At the Boltzmann equation in PET-MAD, on a structure that the potential relaxed and DFT didn't level, CsCuMg2Te3 (P42/mmc) (temperature: 300) shows a relative coherence contribution to the lattice thermal conductivity at room temperature (BTE, machine-learned potential) of 14.29 %, a proportion of heat-carrying phonon scattering due to 4-phonon interactions at room temperature (Peierls-Boltzmann equation, machine-learning force field) of 16.8 %, a κ-weighted median phonon MFP (MLIP, BTE, 300 K) of 8.3 nm, a κL along a at room temperature (MLIP, BTE) of 0.81 W m-1 K-1, a κL along b at room temperature (BTE, MLIP) of 0.81 W m-1 K-1 and a κL along c at room temperature (MLIP-BTE) of 0.91 W m-1 K-1. According to Boltzmann equation in PET-MAD, on a structure that the potential relaxed and DFT didn't, Cd2GeS4 (Pnma) (temperature: 300) has a relative coherence contribution to the lattice thermal conductivity at room temperature (BTE, machine-learned potential) of 19.60 %, a proportion of heat-carrying phonon scattering due to 4-phonon interactions at room temperature (Peierls-Boltzmann equation, machine-learning force field) of 10.5 %, a κ-weighted median phonon MFP (MLIP, BTE, 300 K) of 22.0 nm, a κL along a at room temperature (MLIP, BTE) of 0.79 W m-1 K-1, a κL along b at room temperature (BTE, MLIP) of 1.09 W m-1 K-1 and a κL along c at room temperature (MLIP-BTE) of 1.51 W m-1 K-1. At the Boltzmann equation in PET-MAD, on a structure that the potential relaxed and DFT didn't level, In5AsP4 (I-4m2) (temperature: 300) shows a relative coherence contribution to the lattice thermal conductivity at room temperature (BTE, machine-learned potential) of 0.36 %, a proportion of heat-carrying phonon scattering due to 4-phonon interactions at room temperature (Peierls-Boltzmann equation, machine-learning force field) of 25.0 %, a κ-weighted median phonon MFP (MLIP, BTE, 300 K) of 637.0 nm, a κL along a at room temperature (MLIP, BTE) of 37.44 W m-1 K-1, a κL along b at room temperature (BTE, MLIP) of 37.44 W m-1 K-1 and a κL along c at room temperature (MLIP-BTE) of 24.58 W m-1 K-1. At the Boltzmann equation in PET-OMat, on a structure that the potential relaxed and DFT didn't level, Mg2Al3CrO8 (R-3m) (temperature: 300) shows a relative coherence contribution to the lattice thermal conductivity at room temperature (BTE, machine-learned potential) of 2.90 %, a proportion of heat-carrying phonon scattering due to 4-phonon interactions at room temperature (Peierls-Boltzmann equation, machine-learning force field) of 2.7 %, a κ-weighted median phonon MFP (MLIP, BTE, 300 K) of 94.3 nm, a κL along a at room temperature (MLIP, BTE) of 28.53 W m-1 K-1, a κL along b at room temperature (BTE, MLIP) of 28.53 W m-1 K-1 and a κL along c at room temperature (MLIP-BTE) of 40.03 W m-1 K-1. According to Boltzmann equation in PET-MAD, on a structure that the potential relaxed and DFT didn't, PtGa2O5 (C2/c) (temperature: 300) has a relative coherence contribution to the lattice thermal conductivity at room temperature (BTE, machine-learned potential) of 5.88 %, a proportion of heat-carrying phonon scattering due to 4-phonon interactions at room temperature (Peierls-Boltzmann equation, machine-learning force field) of 9.8 %, a κ-weighted median phonon MFP (MLIP, BTE, 300 K) of 39.4 nm, a κL along a at room temperature (MLIP, BTE) of 6.27 W m-1 K-1, a κL along b at room temperature (BTE, MLIP) of 7.57 W m-1 K-1 and a κL along c at room temperature (MLIP-BTE) of 8.70 W m-1 K-1. According to Boltzmann equation in PET-MAD, on a structure that the potential relaxed and DFT didn't, Hg2CdZnSe4 (I-42m) (temperature: 300) has a relative coherence contribution to the lattice thermal conductivity at room temperature (BTE, machine-learned potential) of 16.13 %, a proportion of heat-carrying phonon scattering due to 4-phonon interactions at room temperature (Peierls-Boltzmann equation, machine-learning force field) of 38.2 %, a κ-weighted median phonon MFP (MLIP, BTE, 300 K) of 5.6 nm, a κL along a at room temperature (MLIP, BTE) of 0.83 W m-1 K-1, a κL along b at room temperature (BTE, MLIP) of 0.83 W m-1 K-1 and a κL along c at room temperature (MLIP-BTE) of 0.42 W m-1 K-1. According to Boltzmann equation in PET-MAD, on a structure that the potential relaxed and DFT didn't, Ca2SnS4 (Pnma) (temperature: 300) has a relative coherence contribution to the lattice thermal conductivity at room temperature (BTE, machine-learned potential) of 6.85 %, a proportion of heat-carrying phonon scattering due to 4-phonon interactions at room temperature (Peierls-Boltzmann equation, machine-learning force field) of 8.3 %, a κ-weighted median phonon MFP (MLIP, BTE, 300 K) of 50.6 nm, a κL along a at room temperature (MLIP, BTE) of 2.47 W m-1 K-1, a κL along b at room temperature (BTE, MLIP) of 3.54 W m-1 K-1 and a κL along c at room temperature (MLIP-BTE) of 4.07 W m-1 K-1. According to Boltzmann equation in PET-MAD, on a structure that the potential relaxed and DFT didn't, InGa6N7 (R3m) (temperature: 300) has a relative coherence contribution to the lattice thermal conductivity at room temperature (BTE, machine-learned potential) of 0.15 %, a proportion of heat-carrying phonon scattering due to 4-phonon interactions at room temperature (Peierls-Boltzmann equation, machine-learning force field) of 5.3 %, a κ-weighted median phonon MFP (MLIP, BTE, 300 K) of 168.2 nm, a κL along a at room temperature (MLIP, BTE) of 105.25 W m-1 K-1, a κL along b at room temperature (BTE, MLIP) of 105.25 W m-1 K-1 and a κL along c at room temperature (MLIP-BTE) of 53.70 W m-1 K-1.